Calculated properties

Q: What does MACE-MPA-0 (machine-learned potential) give for GaInY2O6 (P-6m2)?
A: The atomic volume is 13.7 Å³ per atom.

Task: estimate the rigid-ion Morse (force field) result for MgCo2O3 (P3m1) (at 16 GPa).
Answer: atomic volume 10.9 Å³ per atom